Computed values

| formula | symmetry | system | method | remark | result |
|---|---|---|---|---|---|
| unfunctionalized TiN(100) | - | ordered monolayer of the alcohol C4H10O (R-OH → RO* + ½ H2, R = butyl) | BEEF-vdW on rev-vdW-DF2 geometries | not checked against measurements; a small difference, which magnifies errors | reaction energy per added molecule (on going from 3.20 to 3.74 per nm², negative if favourable) -1.2 eV; reaction energy per added molecule (on going from 3.74 to 4.48 per nm², negative if favourable) -1.4 eV |
| amorphous HfO2 with 6.7 F per nm² | - | ligand transfer F* + AlCl(CH3)2 → CH3* + AlFCl(CH3), which hands CH3 to a top Hf atom (originally bonded to 5 F and 1 O), 1.19 nm² cell | ωB97M-V//r2SCAN+rVV10 | r2SCAN+rVV10 missed its lab check on barriers; a more strongly bound state lies off this path; one patch of a glass that a learned potential made; the barrier may be largely the molecule's release from another site; the surface is metastable, as it has a lower form | overall barrier (largest rise from any state to a later one, desorption included) 2.23 eV |
| a-InGaZnO4 at a low density of 4.75 g/cm³ | - | metal with a share of the trapped electrons at an O vacancy holding one H (charge -1; with two electrons trapped on metals) | HSE06 ΔSCF on r2SCAN geometries | not checked against measurements; a learned potential made the glass; without the cell's charged background, about 0.2 eV higher per unit of positive charge; most sites may ionize in a larger cell; some sites aren't minima in HSE06; some sites include a lasting rearrangement of the glass; most sites are probably less stable than at charge +1 | core-level In 3d binding-energy shift (relative to its element's mean in the defect-free film, mean over the 3 sites where it's bonded to 5 O) -0.49 eV |
| vitreous GeSe2 | - | reaction Se-Se + CH3OH → Se-OCH3 + H-Se of one molecule with one Se-Se bond, at one 2.38 Å bond picked for a low transition state, with the attacked Se bonded to 1 Ge and 1 Se, and the leaving Se to 1 Ge and 1 Se at an angle of 96° to the bond | rev-vdW-DF2 on r2SCAN+rVV10 geometries | barely checked against measurements; a learned potential made the glass; probably about 0.2 eV too low, to judge by coupled cluster on molecules; a higher saddle may lie on the way; counted from a lower form of the glass | transition-state energy (relative to the free gas and the empty glass) 1.20 eV |
| Mo | Im-3m | ordered alloy with Fe on 1 of 16 Mo sites, neutral Mo15Fe cell of symmetry Pm-3m, in tension along [100], other stresses relaxed | GGA-PBEsol | - | true tensile stress (at 1% tensile strain) 3.63 GPa; true tensile stress (at 2.5% tensile strain) 8.64 GPa; true tensile stress (at 5% tensile strain) 15.9 GPa; true tensile stress (at 7.5% tensile strain) 21.6 GPa; true tensile stress (at 10% tensile strain) 25.5 GPa; true tensile stress (at 11.2% tensile strain) 26.4 GPa |
| AuAl2 | Fm-3m, no. 225 | V impurity, rich limits from the elemental reference phases or the onset of spontaneous vacancy formation, neglecting secondary compound phases | optB86b-vdW on r2SCAN geometries | the same calculation in r2SCAN missed its lab check | equilibrium activation energy of diffusion by Al vacancies, from its most stable site (Au-rich) 1.94 eV; equilibrium activation energy of diffusion by Al vacancies, from its most stable site (Al-rich) 2.60 eV |
| otherwise clean (110)-oriented GaAs surface | - | reaction H* + H* → H2(g) (recombinative desorption) at two bonded surface atoms (Al-H and As-H), 1.35 nm² supercell | transition-state theory on ωB97M-V//r2SCAN+rVV10 | r2SCAN+rVV10 missed its lab check on barriers; a higher saddle may lie on the way | log10 of the rate constant of crossing the barrier in s⁻¹ (400 °C) 2.2; log10 of the rate constant of crossing the barrier in s⁻¹ (550 °C) 4.2; log10 of the rate constant of crossing the barrier in s⁻¹ (700 °C) 5.6 |
| In_1 on Zn(0001) | - | - | GGA-PBEsol | the same calculation in r2SCAN+rVV10 missed its lab check on barriers | hopping diffusion barrier in the easiest direction 0.012 eV |
| amorphous In2O3 | - | O atom (bonded to 5 In; 2.35 Å from the defect) at an O vacancy holding one H (charge +1; as H on metal; the missing O was bonded to 3 In; nearest metals In at 2.1 Å, In at 2.2 Å, In at 2.3 Å, In at 3.1 Å and In at 3.2 Å) | r2SCAN meta-GGA | not checked against measurements; a learned potential made the glass; without the cell's charged background, about 0.2 eV higher per unit of positive charge; with the core hole its sign may differ | initial-state O 1s binding-energy shift (relative to its element's mean in the defect-free film) 0.25 eV; initial-state O 1s binding-energy shift (relative to the same atom without the defect) 0.33 eV |
| lone Fe adatom at a step of Rh(100) whose edge runs along a close-packed row | - | - | transition-state theory on RPBE with PBEsol's prefactor | the same calculation in r2SCAN+rVV10 missed its lab check on barriers; the prefactor is assumed, and may be tenfold off | rate per path of descending the step by exchange (25 °C) 0.00074 s⁻¹; rate per path of descending the step by exchange (100 °C) 1.1 s⁻¹; rate per path of descending the step by exchange (250 °C) 4200 s⁻¹; rate per path of descending the step by exchange (400 °C) 410000 s⁻¹ |
| α-cristobalite SiO2(101) slab bearing 4.9 single silanols (≡Si-OH) per square nanometer of surface | - | band of the Mo-Cl stretch of Cl bonded to Mo (one mode per cell) at the reacting site after the step O-MoCl4* + AlEt3 → O-MoEtCl3* + AlEt2Cl (earlier: MoCl5 binds at O-H and loses Cl as HCl), 1.6 nm² surface cell | r2SCAN+rVV10 | not checked against measurements; the product may have lower forms; less sure, as it couples to atoms that were held | infrared intensity (per cell, field normal to the surface) 12 km/mol |
| gaseous PO | - | name: phosphorus monoxide | binary-encounter-Bethe (BEB) theory on G0W0 levels//ωB97X-D3(BJ) | not checked against measurements | total electron-impact ionization cross section at 10 eV 0.149 Å²; total electron-impact ionization cross section at 12 eV 0.346 Å²; total electron-impact ionization cross section at 15 eV 0.762 Å²; total electron-impact ionization cross section at 20 eV 1.81 Å²; total electron-impact ionization cross section at 30 eV 3.30 Å²; total electron-impact ionization cross section at 50 eV 4.53 Å² |
| polar orthorhombic (Pca21) Hf0.75Zr0.25O2 with Si on 6.25% of the cation sites | - | cell and ions relaxed to zero stress, single Hf23Zr7Si2O64 SQS cell | r2SCAN+rVV10 | not checked against measurements; uncertain, as one strain is very soft | Hill bulk modulus 192 GPa; Hill shear modulus 89 GPa |
| Si52N56H16 model of Si-rich a-SiN:H with 13% hydrogen content | - | one He atom, at one cell's bottleneck, in a ring of 6 Si and 4 N atoms, centred 1.85 Å from the nearest atom of the undisturbed glass, closest contact He to N 2.12 Å, at the transition state | r2SCAN+rVV10 | the glass is a bond-switching model | harmonic wavenumber of the guest with the glass held still (highest mode) 770 cm-1; harmonic wavenumber of the guest with the glass held still (2nd highest mode) 310 cm-1 |
| Zn2SnO4 (P4122) with Ce on 6.25% of the Zn sites (1.5×10²¹ cm⁻³) | - | periodic array of neutral dopants, site beside 4 O, at the undoped r2SCAN lattice, site symmetry 2, no spin-orbit coupling | TASK on r2SCAN geometries | the same calculation in HSE06 missed its lab check | rise of the absorption edge (undoped host with as many electrons in rigid bands) 1.284 eV; optical effective mass (undoped host with as many electrons in rigid bands) 0.487 m_e; unscreened plasma energy (undoped host with as many electrons in rigid bands) 2.09 eV |
| AlN | - | Mg–S complex (Mg(Al)–S(N)), charge +1, spin 1/2, about Cs symmetry, nucleus: S with 3 Al at 2.19 to 2.22 Å and 1 Mg at 2.35 Å, part of the defect, 3.16 Å from the atom with the most spin | DD-PBE0 on HSE06 geometries | - | net spin on the atom (in its Voronoi cell) 0.052 electrons |
| BAs (F-43m) with 3.12% of the B atoms replaced by C (1.1×10²¹ cm⁻³) | - | periodic dopants in the neutral charge state, lattice vectors of the r2SCAN-relaxed undoped host, spin-orbit effects omitted | r2SCAN meta-GGA | not checked against measurements | dopant scattering potential for electrons (rms matrix element times cell volume, between states 0.66 Å⁻¹ apart and 0.01 eV from the band edge) 52 eV Å³ |
| pseudomorphic Al0.25Ga0.75N layer on a GaN(0001) substrate | - | N atom (bonded to 3 Ga at 1.91 to 1.97 Å and 1 Al at 1.93 Å; 2.3 Å from the defect's centre; 1.6 Å into the Al0.25Ga0.75N from the interface at the N face (000-1) of GaN) at interstitial H (charge -1; 0.3 Å into the Al0.25Ga0.75N from the interface at the N face (000-1) of GaN) in a stack | HSE06 ΔSCF | atoms' shifts narrowly missed their lab check; one small model of the interface; the alloy is an ordered stand-in; includes this model's interface dipole | core-level N 1s binding-energy shift (relative to the mean line inside the GaN without the defect) -0.89 eV |
| gaseous MoO | - | name: molybdenum monoxide | binary-encounter-Bethe (BEB) theory on G0W0 levels//ωB97X-D3(BJ) | not checked against measurements | total electron-impact ionization cross section at 8 eV 0.0570 Å²; total electron-impact ionization cross section at 10 eV 0.605 Å²; total electron-impact ionization cross section at 12 eV 1.29 Å²; total electron-impact ionization cross section at 15 eV 2.54 Å²; total electron-impact ionization cross section at 20 eV 4.24 Å²; total electron-impact ionization cross section at 30 eV 6.15 Å² |
| Hf0.5Zr0.5O2:Y,Ta (6.25 and 6.25 cat%, respectively) in the monoclinic P21/c phase | - | Hf14Zr14Y2Ta2O64 SQS supercell, one configuration, matched to the polar phase's (001) plane at +2% biaxial strain, own lowest-energy orientation | HSE06 on r2SCAN+rVV10 geometries | not checked against measurements | highest filled level relative to the polar Pca21 film's (aligned at the anions) 0.07 eV; lowest empty level relative to the polar Pca21 film's (aligned at the anions) -0.12 eV |
| Si2N2O (amorphous, surface groups per nm²: 1.7 NH2, 3.4 OH, 3.4 NH) | - | etch step (*NH)2(*O)Si(OH) + HCl(g) → (*NH)2SiCl(OH) + *OH (HCl breaking the Si-O back bond), Si site, starting coordination 2 O (1.62, 1.66 Å) + 2 N (1.70, 1.73 Å), rupture of the 1.66 Å bond, lateral cell area 1.18 nm² | r2SCAN+rVV10 | its edge-sharing tetrahedra may be unusually reactive; one patch of a glass that a learned potential made; one site of one small amorphous model; the surface is metastable, as it has a lower form | length of the new Si-Cl bond in the product 2.06 Å; length of the new O-H bond in the product 0.97 Å |
| a-InGaZnO (In:Ga:Zn = 2:3:1) | - | Ga atom (bonded to 4 O; 3.10 Å from the defect) at interstitial H (charge +1; as a hydroxyl; nearest metals Ga at 2.5 Å, In at 2.7 Å, In at 2.9 Å, Zn at 3.1 Å and Ga at 3.1 Å) | r2SCAN meta-GGA | not checked against measurements; a learned potential made the glass; without the cell's charged background, about 0.2 eV higher per unit of positive charge; with the core hole its sign may differ | initial-state Ga 1s binding-energy shift (relative to its element's mean in the defect-free film) 0.22 eV; initial-state Ga 1s binding-energy shift (relative to the same atom without the defect) 0.20 eV |
| a-Al2O3 with OH coverage of 7.2 nm⁻² | - | Mo atom (bonded to 5 Cl, and to O of the surface) of intact adsorbed MoCl5, surface coverage 0.90 nm⁻² | r2SCAN ΔSCF on r2SCAN+rVV10 geometries | not checked against measurements; one small patch, and a learned potential made the glass; the surface is metastable, as it has a lower form; about the mean of a spin-split line; less sure for a transition metal in a compound | initial-state part of the Mo 3d5/2 shift (relative to Mo bonded to 6 C in gaseous hexacarbonylmolybdenum) 3.52 eV |
| B1-phase ZnO with Mn occupying 4.17% of cation sites | - | cell and ions relaxed to zero stress, single Zn46Mn2O48 SQS cell | r2SCAN+rVV10 | this method missed its lab check | energy relative to the wurtzite phase 143.5 meV per formula unit |
| bixbyite Y2O3 | - | Al–Al complex (Al(Y)–Al(Y)), ground-state structure at each charge state q | r2SCAN meta-GGA | the supercell may bias an open shell's anisotropy; unreliable, as a carrier is only weakly bound; not checked against measurements | lowest principal value of the elastic dipole (positive if it expands the crystal) (charge -1, Fermi level at the valence band top) -27.2 eV; middle principal value of the elastic dipole (positive if it expands the crystal) (charge -1, Fermi level at the valence band top) -22.2 eV; highest principal value of the elastic dipole (positive if it expands the crystal) (charge -1, Fermi level at the valence band top) -13.8 eV |
| HfSiO4 | I41/amd | P on Si's site next to a vacancy of Hf, charge -3, atom: P with 4 O at 1.50 to 1.58 Å, part of the defect | r2SCAN ΔSCF | such values missed their lab check, which had only other elements | core-level P 2p binding-energy shift (relative to P on Si's site at charge +1) -1.72 eV; initial-state part of the P 2p shift (relative to P on Si's site at charge +1) -1.74 eV; final-state (screening) part of the P 2p shift (relative to P on Si's site at charge +1) 0.02 eV |
| TiSi2 | Cmcm, no. 63 | freestanding 0.71-nm-thick (001)-oriented thin film, 4-layer slab | RPBE on rescaled r2SCAN geometries | this method missed its lab check on elements' work functions | work function 4.33 eV |
| Te-doped AlSb (F-43m, 5.4×10²⁰ cm⁻³, 3.12% of Sb sites substituted) | - | neutral dopants in a periodic supercell, lattice constants fixed at the undoped r2SCAN+rVV10 values, without SOC | LAK on r2SCAN geometries | not checked against measurements; the sampled k-points may miss some valleys | Fermi level above the conduction band edge 0.173 eV |
| N2 on Ge(100)-(2×1) bearing an OH–H pair on every dimer in the same-side (non-alternating) arrangement along the row | - | adsorbed as the whole molecule, 0.78 per square nanometre | r2SCAN+rVV10 | - | shortest hydrogen bond (O-H···N, from the surface's H to the acceptor) 2.29 Å; largest change in N-N bond length on adsorption 0.000 Å |
| GaP | - | N–Te complex (N(P)–Te(P)), charge +1, Cs symmetry, atom: the defect's N, with 4 Ga as neighbours | r2SCAN meta-GGA | - | single-atom (Einstein) wavenumber (stiffest axis, with all other atoms held) 500 cm-1; single-atom (Einstein) wavenumber (middle axis, with all other atoms held) 458 cm-1; single-atom (Einstein) wavenumber (softest axis, with all other atoms held) 458 cm-1 |
| initially bare Si(111)-(2×2) adatom–rest-atom surface after adsorption of 5.9 HF per nm² | - | 1.53 nm² supercell | r2SCAN+rVV10 | a rebuilt layer, which a real surface needn't reach | mean Bader charge (added F bonded to 1 Si) -0.87 e; mean F-Si bond length (added F bonded to 1 Si) 1.581 Å |
| amorphous-phase Ga2O3 | - | O atom (of a hydroxyl; neighbours Ga at 1.90 Å (which has 5 O), Ga at 2.10 Å (6 O); H at 0.973 Å; 0.97 Å from the defect) at interstitial H (charge +1; as a hydroxyl; nearest metals Ga at 2.3 Å, Ga at 2.6 Å, Ga at 2.7 Å, Ga at 2.7 Å and Ga at 2.9 Å) | HSE06 ΔSCF on r2SCAN geometries | a learned potential made the glass; without the cell's charged background, about 0.2 eV higher per unit of positive charge | core-level O 1s binding-energy shift (relative to its element's mean in the defect-free film) 1.31 eV |